Relaxed structures from a DFT study of H2 adsorbed on Al-terminated Al3Ta(110) precovered with 21.5 H per nm²

They can include metastable forms and reference structures, such as a clean host or a free molecule. Learned potentials proposed many of the starting structures, and made any amorphous part.

A slab (Al66H32Ta18), relaxed in rev-vdW-DF2 with the first 48 atoms held:
116
Lattice="10.8783 0 0 -2.7196 12.8247 0 0 0 25" pbc="T T F"
Al 1.36 2.138 6
Al 4.079 2.138 6
Al 6.799 2.138 6
Al 9.518 2.138 6
Al -1.36 6.412 6
Al 1.36 6.412 6
Al 4.079 6.412 6
Al 6.799 6.412 6
Al -1.36 10.687 6
Al 1.36 10.687 6
Al 4.079 10.687 6
Al 6.799 10.687 6
Al 0 0 7.36
Ta 2.72 0 7.36
Al 5.439 0 7.36
Ta 8.159 0 7.36
Ta 0 4.275 7.36
Al 2.72 4.275 7.36
Ta 5.439 4.275 7.36
Al 8.159 4.275 7.36
Al 0 8.55 7.36
Ta 2.72 8.55 7.36
Al 5.439 8.55 7.36
Ta 8.159 8.55 7.36
Al 1.36 2.138 8.72
Al 4.079 2.138 8.72
Al 6.799 2.138 8.72
Al 9.518 2.138 8.72
Al -1.36 6.412 8.72
Al 1.36 6.412 8.72
Al 4.079 6.412 8.72
Al 6.799 6.412 8.72
Al -1.36 10.687 8.72
Al 1.36 10.687 8.72
Al 4.079 10.687 8.72
Al 6.799 10.687 8.72
Ta 0 0 10.079
Al 2.72 0 10.079
Ta 5.439 0 10.079
Al 8.159 0 10.079
Al 0 4.275 10.079
Ta 2.72 4.275 10.079
Al 5.439 4.275 10.079
Ta 8.159 4.275 10.079
Ta 0 8.55 10.079
Al 2.72 8.55 10.079
Ta 5.439 8.55 10.079
Al 8.159 8.55 10.079
Al 1.344 2.118 11.421
Al 6.798 2.095 11.445
Al 9.512 2.085 11.447
Al -1.351 6.445 11.403
Al 6.793 6.449 11.414
Al -1.349 10.731 11.428
Al 6.817 10.707 11.41
Al 4.096 2.116 11.506
Al 1.365 6.402 11.523
Al 1.373 10.691 11.537
Al 4.084 10.68 11.512
Al 4.108 6.435 11.57
Al 5.44 0.045 12.716
Al 8.154 4.418 12.7
Al 0.068 8.473 12.738
Al -2.701 12.781 12.684
Al 5.472 8.576 12.775
Ta 8.202 8.605 12.761
Ta 5.567 4.249 12.87
Ta -0.13 4.26 12.851
Ta 5.476 12.794 12.94
Al 2.734 4.332 12.988
Ta 2.724 0.008 13.051
Ta 2.74 8.605 13.13
H -1.278 9.131 13.899
H 6.91 3.679 14.046
H 9.392 3.687 13.992
Al 1.318 2.078 14.094
Al 9.444 6.511 14.123
Al 6.869 6.57 14.114
Al 6.833 10.624 14.169
Al 6.862 1.864 14.29
Al 9.509 1.857 14.312
H 4.672 3.521 14.291
H 2.705 5.358 14.343
Al 4.143 10.831 14.329
Al -1.369 10.91 14.325
Al 1.376 10.864 14.344
H 2.642 3.177 14.373
H 0.637 3.696 14.385
H -0.187 5.168 14.438
H 9.159 0.001 14.522
H 5.613 5.109 14.488
Al 1.265 6.422 14.489
Al 4.206 6.364 14.524
H 7.959 8.145 14.519
Al 4.05 1.884 14.65
H 1.71 9.145 14.572
H 3.738 9.127 14.586
H 4.585 12.67 14.562
H -0.945 12.772 14.633
H 2.759 7.591 14.655
H 0.909 12.671 14.658
H 8.149 5.891 15.123
H 5.741 7.223 15.132
H -0.349 7.258 15.119
H 0.036 1.651 15.308
H 5.543 10.276 15.347
H 8.116 11.139 15.349
H 5.733 1.523 15.435
H 8.246 2.435 15.376
H -0.074 10.332 15.38
H 2.765 11.289 15.366
H 1.409 6.123 16.05
H 3.98 6.084 16.078
H 3.627 2.155 16.175
H -0.404 4.537 17.042
H 9.815 4.179 17.113

A slab (Al66H32Ta18), relaxed in rev-vdW-DF2 with the first 48 atoms held:
116
Lattice="10.8783 0 0 -2.7196 12.8247 0 0 0 25" pbc="T T F"
Al 1.36 2.138 6
Al 4.079 2.138 6
Al 6.799 2.138 6
Al 9.518 2.138 6
Al -1.36 6.412 6
Al 1.36 6.412 6
Al 4.079 6.412 6
Al 6.799 6.412 6
Al -1.36 10.687 6
Al 1.36 10.687 6
Al 4.079 10.687 6
Al 6.799 10.687 6
Al 0 0 7.36
Ta 2.72 0 7.36
Al 5.439 0 7.36
Ta 8.159 0 7.36
Ta 0 4.275 7.36
Al 2.72 4.275 7.36
Ta 5.439 4.275 7.36
Al 8.159 4.275 7.36
Al 0 8.55 7.36
Ta 2.72 8.55 7.36
Al 5.439 8.55 7.36
Ta 8.159 8.55 7.36
Al 1.36 2.138 8.72
Al 4.079 2.138 8.72
Al 6.799 2.138 8.72
Al 9.518 2.138 8.72
Al -1.36 6.412 8.72
Al 1.36 6.412 8.72
Al 4.079 6.412 8.72
Al 6.799 6.412 8.72
Al -1.36 10.687 8.72
Al 1.36 10.687 8.72
Al 4.079 10.687 8.72
Al 6.799 10.687 8.72
Ta 0 0 10.079
Al 2.72 0 10.079
Ta 5.439 0 10.079
Al 8.159 0 10.079
Al 0 4.275 10.079
Ta 2.72 4.275 10.079
Al 5.439 4.275 10.079
Ta 8.159 4.275 10.079
Ta 0 8.55 10.079
Al 2.72 8.55 10.079
Ta 5.439 8.55 10.079
Al 8.159 8.55 10.079
Al 6.806 2.113 11.411
Al 9.534 2.114 11.417
Al -1.35 6.419 11.419
Al 6.821 6.417 11.408
Al 4.078 10.701 11.432
Al 6.813 10.688 11.392
Al 1.367 2.133 11.497
Al 4.106 2.108 11.546
Al 1.383 6.372 11.512
Al -1.351 10.745 11.469
Al 1.371 10.723 11.533
Al 4.104 6.39 11.552
Al 5.468 0.027 12.737
Al 0.093 0.062 12.706
Al 8.14 4.285 12.741
Al 0.05 8.452 12.741
Al 5.488 8.463 12.745
Ta -0.12 4.251 12.842
Ta 5.566 4.271 12.801
Ta 8.19 8.599 12.774
Ta 5.504 12.777 12.771
Ta 2.743 8.569 12.944
Al 2.768 4.229 13.044
Ta 0.029 12.816 13.149
H -1.288 9.076 13.924
H 6.912 12.378 13.946
H 4.183 9.181 13.981
Al 6.875 2.096 14.11
Al 9.495 6.409 14.115
Al 6.9 6.492 14.094
Al 9.477 2.013 14.17
H 9.503 3.894 14.151
Al 6.861 10.503 14.192
H 0.696 3.511 14.279
H 2.606 5.373 14.341
Al -1.33 10.849 14.339
Al 1.43 10.822 14.321
Al 4.19 11.046 14.297
H 2.777 3.156 14.386
H 5.244 3.355 14.351
H 0.152 5.184 14.405
H 7.723 0.044 14.54
H 5.783 5.012 14.468
Al 4.229 6.123 14.527
H 3.039 7.576 14.476
H 7.925 8.116 14.515
H 2.021 9.175 14.54
Al 4.143 1.946 14.626
Al 1.336 6.59 14.551
Al 1.39 1.927 14.653
H -0.894 12.643 14.74
H 0.971 12.582 14.727
H 5.68 7.191 14.995
H -0.378 7.241 15.117
H 5.846 1.349 15.157
H 8.163 2.551 15.21
H 8.193 5.891 15.151
H 10.538 1.441 15.272
H 5.516 10.329 15.329
H -0.006 10.223 15.353
H 8.126 11.083 15.355
H 2.865 11.229 15.399
H 4.03 5.94 16.096
H 1.518 6.498 16.128
H 1.547 2.23 16.209
H 4.014 2.255 16.183
H -0.316 4.17 17.032
H 9.825 4.294 17.12

A slab (Al66H32Ta18), relaxed in rev-vdW-DF2 with the first 48 atoms held:
116
Lattice="10.8783 0 0 -2.7196 12.8247 0 0 0 25" pbc="T T F"
Al 1.36 2.138 6
Al 4.079 2.138 6
Al 6.799 2.138 6
Al 9.518 2.138 6
Al -1.36 6.412 6
Al 1.36 6.412 6
Al 4.079 6.412 6
Al 6.799 6.412 6
Al -1.36 10.687 6
Al 1.36 10.687 6
Al 4.079 10.687 6
Al 6.799 10.687 6
Al 0 0 7.36
Ta 2.72 0 7.36
Al 5.439 0 7.36
Ta 8.159 0 7.36
Ta 0 4.275 7.36
Al 2.72 4.275 7.36
Ta 5.439 4.275 7.36
Al 8.159 4.275 7.36
Al 0 8.55 7.36
Ta 2.72 8.55 7.36
Al 5.439 8.55 7.36
Ta 8.159 8.55 7.36
Al 1.36 2.138 8.72
Al 4.079 2.138 8.72
Al 6.799 2.138 8.72
Al 9.518 2.138 8.72
Al -1.36 6.412 8.72
Al 1.36 6.412 8.72
Al 4.079 6.412 8.72
Al 6.799 6.412 8.72
Al -1.36 10.687 8.72
Al 1.36 10.687 8.72
Al 4.079 10.687 8.72
Al 6.799 10.687 8.72
Ta 0 0 10.079
Al 2.72 0 10.079
Ta 5.439 0 10.079
Al 8.159 0 10.079
Al 0 4.275 10.079
Ta 2.72 4.275 10.079
Al 5.439 4.275 10.079
Ta 8.159 4.275 10.079
Ta 0 8.55 10.079
Al 2.72 8.55 10.079
Ta 5.439 8.55 10.079
Al 8.159 8.55 10.079
Al 1.345 2.118 11.421
Al 6.799 2.095 11.445
Al 9.512 2.086 11.447
Al -1.351 6.444 11.402
Al 6.793 6.449 11.414
Al -1.349 10.731 11.427
Al 6.817 10.707 11.409
Al 4.096 2.117 11.506
Al 1.365 6.402 11.525
Al 1.374 10.691 11.536
Al 4.084 10.68 11.512
Al 4.108 6.434 11.57
Al 5.44 0.045 12.716
Al 8.154 4.418 12.699
Al 0.068 8.473 12.739
Al -2.701 12.781 12.684
Al 5.472 8.575 12.776
Ta 8.201 8.605 12.76
Ta 5.567 4.249 12.87
Ta -0.129 4.26 12.854
Ta 5.476 12.794 12.938
Al 2.735 4.332 12.989
Ta 2.724 0.007 13.05
Ta 2.741 8.605 13.127
H -1.277 9.131 13.897
H 6.91 3.679 14.047
H 9.392 3.681 13.989
Al 1.319 2.077 14.093
Al 9.445 6.511 14.119
Al 6.871 6.569 14.115
Al 6.833 10.625 14.168
Al 6.863 1.864 14.289
Al 9.509 1.853 14.315
H 4.674 3.52 14.291
H 2.708 5.357 14.345
Al 4.142 10.833 14.329
Al -1.37 10.909 14.325
Al 1.376 10.864 14.343
H 2.644 3.175 14.372
H 0.64 3.695 14.386
H -0.196 5.163 14.445
H 5.611 5.109 14.488
Al 1.264 6.417 14.493
Al 4.206 6.367 14.524
H 7.959 8.145 14.518
H 6.438 12.82 14.521
Al 4.05 1.883 14.648
H 1.71 9.145 14.569
H 3.739 9.128 14.583
H 4.587 12.669 14.559
H -0.946 12.772 14.633
H 2.756 7.59 14.652
H 0.909 12.669 14.657
H 8.155 5.892 15.127
H 5.744 7.223 15.133
H -0.342 7.264 15.105
H 0.036 1.65 15.31
H 5.543 10.277 15.345
H 8.113 11.141 15.349
H 5.737 1.521 15.435
H 8.246 2.436 15.375
H -0.074 10.332 15.38
H 2.765 11.289 15.366
H 1.407 6.123 16.053
H 3.982 6.089 16.078
H 3.63 2.151 16.174
H 5.835 12.653 17.315
H 7.871 0.138 17.366

A slab (Al66H32Ta18), relaxed in rev-vdW-DF2 with the first 48 atoms held:
116
Lattice="10.8783 0 0 -2.7196 12.8247 0 0 0 25" pbc="T T F"
Al 1.36 2.138 6
Al 4.079 2.138 6
Al 6.799 2.138 6
Al 9.518 2.138 6
Al -1.36 6.412 6
Al 1.36 6.412 6
Al 4.079 6.412 6
Al 6.799 6.412 6
Al -1.36 10.687 6
Al 1.36 10.687 6
Al 4.079 10.687 6
Al 6.799 10.687 6
Al 0 0 7.36
Ta 2.72 0 7.36
Al 5.439 0 7.36
Ta 8.159 0 7.36
Ta 0 4.275 7.36
Al 2.72 4.275 7.36
Ta 5.439 4.275 7.36
Al 8.159 4.275 7.36
Al 0 8.55 7.36
Ta 2.72 8.55 7.36
Al 5.439 8.55 7.36
Ta 8.159 8.55 7.36
Al 1.36 2.138 8.72
Al 4.079 2.138 8.72
Al 6.799 2.138 8.72
Al 9.518 2.138 8.72
Al -1.36 6.412 8.72
Al 1.36 6.412 8.72
Al 4.079 6.412 8.72
Al 6.799 6.412 8.72
Al -1.36 10.687 8.72
Al 1.36 10.687 8.72
Al 4.079 10.687 8.72
Al 6.799 10.687 8.72
Ta 0 0 10.079
Al 2.72 0 10.079
Ta 5.439 0 10.079
Al 8.159 0 10.079
Al 0 4.275 10.079
Ta 2.72 4.275 10.079
Al 5.439 4.275 10.079
Ta 8.159 4.275 10.079
Ta 0 8.55 10.079
Al 2.72 8.55 10.079
Ta 5.439 8.55 10.079
Al 8.159 8.55 10.079
Al 6.806 2.114 11.411
Al 9.534 2.114 11.417
Al -1.349 6.419 11.418
Al 6.822 6.416 11.408
Al 4.078 10.701 11.432
Al 6.813 10.688 11.392
Al 1.367 2.133 11.497
Al 4.106 2.108 11.546
Al 1.383 6.372 11.512
Al -1.35 10.745 11.469
Al 1.371 10.723 11.533
Al 4.104 6.39 11.552
Al 5.469 0.027 12.736
Al 0.093 0.061 12.705
Al 8.141 4.285 12.742
Al 0.05 8.453 12.741
Al 5.488 8.463 12.746
Ta -0.119 4.251 12.845
Ta 5.567 4.271 12.801
Ta 8.19 8.599 12.774
Ta 5.505 12.777 12.771
Ta 2.744 8.569 12.944
Al 2.769 4.229 13.044
Ta 0.03 12.816 13.143
H -1.288 9.078 13.923
H 6.912 12.379 13.947
H 4.184 9.18 13.981
Al 6.877 2.095 14.111
Al 9.495 6.409 14.112
Al 6.902 6.492 14.095
Al 9.477 2.012 14.169
H 9.514 3.888 14.161
Al 6.862 10.504 14.192
H 0.714 3.515 14.273
H 2.607 5.373 14.342
Al 1.43 10.823 14.32
Al -1.329 10.85 14.338
Al 4.19 11.046 14.297
H 2.78 3.154 14.385
H 5.245 3.357 14.353
H 0.151 5.183 14.41
H 7.721 0.043 14.54
H 5.782 5.014 14.468
Al 4.229 6.125 14.526
H 3.038 7.577 14.476
H 7.925 8.117 14.515
H 2.021 9.175 14.538
Al 4.144 1.946 14.619
Al 1.336 6.59 14.551
Al 1.391 1.924 14.651
H -0.89 12.644 14.737
H 0.971 12.585 14.72
H 5.681 7.192 14.995
H -0.375 7.246 15.109
H 5.845 1.348 15.155
H 8.165 2.55 15.213
H 8.197 5.892 15.153
H 10.54 1.44 15.271
H -0.004 10.222 15.348
H 5.516 10.329 15.329
H 8.128 11.084 15.355
H 2.864 11.23 15.398
H 4.03 5.943 16.095
H 1.515 6.5 16.128
H 1.552 2.218 16.209
H 4.011 2.24 16.18
H 0.17 12.786 17.404
H 0.149 12.066 17.625
